Simulation summary

| compound | symmetry | system | method | remark | result |
|---|---|---|---|---|---|
| electron-induced heterolytic dissociation FeI₂(CO)₃ → FeI₂(CO)₂⁻ + CO⁺ in the gas phase | - | - | ωB97M-V//ωB97X-D3(BJ) | not checked against measurements; a ground state's spin is unsure | 0 K thermochemical threshold energy 11.55 eV |
| B2 LaZn | - | r²SCAN geometry | PBEsol | the lattice has imaginary phonons at 295 K in one or more functionals | v_F (Fermi-surface average) 5.26 ×10⁵ m/s |
| hydroxylated α-Al₂O₃(0001) slab carrying 15.3 bridging OH groups per square nanometer of surface | - | C atom (in C13H17HfO; bonded to H, 2 C and Hf; C-C 1.45 to 1.46 Å, C-Hf 2.49 Å) of the adsorbed product of the step O-H* + Hf(MeCp)2Me(OMe) → O-Hf(MeCp)2(OMe)* + CH4, at a coverage of 0.73/nm² | r²SCAN ΔSCF on r²SCAN+rVV10 geometries | not checked against measurements; the product may have lower forms | core-level C 1s binding-energy shift (relative to C bonded to H, 2 C and Hf in gaseous Hf(MeCp)2Me(OMe), 1.42, 1.42 and 2.50 Å from its heavy neighbours) -2.80 eV; initial-state part of the C 1s shift (relative to C bonded to H, 2 C and Hf in gaseous Hf(MeCp)2Me(OMe), 1.42, 1.42 and 2.50 Å from its heavy neighbours) -1.96 eV; final-state (screening) part of the C 1s shift (relative to C bonded to H, 2 C and Hf in gaseous Hf(MeCp)2Me(OMe), 1.42, 1.42 and 2.50 Å from its heavy neighbours) -0.84 eV |
| HfO2/SiO2 on Si0.75Ge0.25(001) strained to Si | - | Si dangling bond (backed by two Ge and one Si) (charge 0; spin moment 1 μB; 0.6 Å into the Si0.75Ge0.25 from the Si0.75Ge0.25/SiO2 interface at the channel's lower face; nearest its centre are Si at 0.0 Å, Ge at 2.4 Å and Ge at 2.4 Å) in a stack | PBEsol on HSE06 geometries | atoms' shifts narrowly missed their lab check; one small model of the interface; the alloy is an ordered stand-in | mean initial-state O 1s core-level shift (CLS) in binding energy due to the defect for 2 atoms at 3.6 Å from its centre -0.03 eV; mean initial-state Si 2p core-level shift (CLS) in binding energy due to the defect for 3 atoms at 3.7 Å from its centre -0.04 eV; initial-state Si 2p XPS shift produced by the defect at a single atomic site 3.9 Å from its center -0.04 eV; initial-state Si 2p XPS shift produced by the defect at a single atomic site 4.0 Å from its center -0.03 eV; initial-state O 1s XPS shift produced by the defect at a single atomic site 4.0 Å from its center -0.03 eV |
| low-density a-InGaZnO₄ model with ρ = 5.24 g·cm⁻³ | - | In atom (with a share of the trapped electrons; neighbours O at 2.12, 2.20, 2.30 and 2.44 Å; nearest metal Zn at 2.60 Å; 1.69 Å from the defect) at an O vacancy (charge 0; the missing O was bonded to 1 In, 1 Ga and 1 Zn; nearest metals Zn at 1.7 Å, In at 1.7 Å, Ga at 2.8 Å, In at 3.1 Å and Ga at 3.3 Å) | LAK ΔSCF on r²SCAN geometries | not checked against measurements; a learned potential made the glass | ΔE_B(In 3d) with respect to the pristine-film In average -0.34 eV |
| Ru(0001) (clean surface) | - | Se atom (bonded to 2 H, and to Ru of the surface) of intact adsorbed H2Se, at a coverage of 0.99/nm² | RPBE ΔSCF on r²SCAN+rVV10 geometries | not checked against measurements; at best metastable, as a reacted form is lower | Se 3d5/2 binding energy shift relative to Se bonded to 2 H in gas-phase H₂Se, with the work function of the adsorbate-free surface added -1.53 eV |
| Cu | Fm-3m | free-standing 1.77 nm thick (110) film, 14 atomic layers, 300 K, current along [1-10] | PBEsol on rescaled r²SCAN geometries | not checked against measurements | ballistic conductance per width G/W at -0.2 eV relative to the Fermi level 27.7 G₀/nm; ballistic conductance per width G/W at -0.1 eV relative to the Fermi level 27.3 G₀/nm; ballistic conductance per width G/W at +0.1 eV relative to the Fermi level 27.5 G₀/nm; ballistic conductance per width G/W at +0.2 eV relative to the Fermi level 27.6 G₀/nm |
| a shorted capacitor of polar (Pca21) Hf0.5Zr0.5O2 (001) between Mo(110) electrodes | - | 8 cation planes thick, ordered alloy, bcc Mo strained to fit the film, abrupt single-domain model, polarization counted from cubic fluorite, with Al in place of all the outermost cations and 1/2 O removed for each outermost cation at its top interface, polarized away from the top interface | TASK on r²SCAN+rVV10 geometries | the same calculation in HSE06 missed its lab check | Φ_n (P pointing away from the interface) 3.06 eV; n-type SBH (polarization into the interface) 1.79 eV; E_F − E_V at the interface that the polarisation points away from 2.28 eV; p-type Schottky barrier with polarisation pointing towards the interface 3.55 eV |
| zinc-blende indium(III) phosphide | - | As incorporated on the In sublattice | DD-RSH-CAM | - | highest thermodynamically stable charge state 2 e; minimum stable charge state 0.00 e |
| hydroxyl-terminated monoclinic-phase ZrO₂(1̄11) carrying 4.5 bridging OH groups per nm², after 4.5 OH groups per nm² were each replaced by one F | - | surface area of 1.33 nm² per cell | r²SCAN+rVV10 | - | vacuum-referenced valence-band maximum (VBM) of the slab -7.38 eV; absolute conduction band edge energy of the slab (vacuum scale) -2.97 eV |
| Si(111) with each surface Si atom capped by one hydrogen atom | - | reaction Si-H* + SiH2(NEt2)2 → Si-SiH2(NEt2)* + HNEt2 (ligand exchange on a hydrogen-ended surface), in-plane supercell area of 1.15 nm² | rev-vdW-DF2//r²SCAN+rVV10 | not checked against measurements | reactant E_ad (negative for exothermic adsorption) -0.60 eV; overall reaction energy ΔE (isolated reactants → isolated products) 0.13 eV; ΔE from infinitely separated reactants to infinitely separated products for the best of the sites tested 0.07 eV; E(adsorbed products before desorption) − E(separated reactants) -0.25 eV; desorption energy E_des of the gaseous product 0.38 eV |
| reaction BrF₃(g) + e⁻ → BrF₂(g) + F⁻(g) | - | - | r²SCAN-D4//ωB97X-D3(BJ) | not checked against measurements | 0 K thermochemical threshold energy -0.96 eV |